Computed values

r2SCAN predicts that Cs2AgSbCl6 double perovskite (space group Fm-3m) (+3% biaxial strain in the (001) plane, other dimensions held) has a calculated band gap of 1.51 eV.